Within HSE, Mo on In's site next to interstitial H in bixbyite In2O3 in Ia-3 (on the In site with 6 O neighbours at a mean 2.19 Å, net spin 1 μB at charge +3 and 2 μB at charge +2) (remark: the pair isn't bound at some charges; such values missed their lab check) is found to have a relaxation energy (charge +3, from the geometry of charge +2) of 1.03 eV, a Huang Rhys factor (charge +3, from the geometry of charge +2) of 22, an effective phonon energy (charge +3, along the +3/+2 configuration coordinate) of 44 meV and an effective phonon energy (charge +2, along the +3/+2 configuration coordinate) of 41 meV.

Mg on Si's site next to interstitial Li in alpha-quartz SiO2 in P3221 (net spin 1 μB at charge 0 and 0 μB at charge -1) was studied in r²SCAN (remark: such values missed their lab check), where its relaxation energy (charge 0, from the geometry of charge -1) equals 0.66 eV, its Huang Rhys factor (charge 0, from the geometry of charge -1) equals 13, its effective phonon energy (charge 0, along the 0/-1 configuration coordinate) equals 32 meV, its relaxation energy (charge -1, from the geometry of charge 0) equals 0.76 eV, its Huang Rhys factor (charge -1, from the geometry of charge 0) equals 15 and its effective phonon energy (charge -1, along the 0/-1 configuration coordinate) equals 34 meV.

Within HISS, a mercury atom occupying an aluminum lattice site in corundum (Al2O3) (μ_tot(q = -1) = 0 μB, μ_tot(q = -2) = 1 μB) (remark: such values missed their lab check) is found to have a relaxation energy (charge -1, from the geometry of charge -2) of 1.50 eV, a Huang Rhys factor (charge -1, from the geometry of charge -2) of 28, an effective phonon energy (charge -1, along the -1/-2 configuration coordinate) of 46 meV, a relaxation energy (charge -2, from the geometry of charge -1) of 1.44 eV, a Huang Rhys factor (charge -2, from the geometry of charge -1) of 28 and an effective phonon energy (charge -2, along the -1/-2 configuration coordinate) of 43 meV.

A defect pair of an arsenic atom occupying a silicon lattice site and a silicon vacancy in 4H-SiC (hexagonal and quasi-cubic Si sites, net spin 1 μB at charge -2 and 0 μB at charge -3, metastable configuration at charge -2) was studied in HISS (remark: such values missed their lab check), where its relaxation energy (charge -2, from the geometry of charge -3) equals 0.46 eV, its Huang Rhys factor (charge -2, from the geometry of charge -3) equals 6.0, its effective phonon energy (charge -2, along the -2/-3 configuration coordinate) equals 71 meV, its relaxation energy (charge -3, from the geometry of charge -2) equals 0.48 eV, its Huang Rhys factor (charge -3, from the geometry of charge -2) equals 5.9 and its effective phonon energy (charge -3, along the -2/-3 configuration coordinate) equals 75 meV.